## YGaS [P4/nmm, No. 129]
r2SCAN+rVV10 results
computed E$_{g}$: 0.0 eV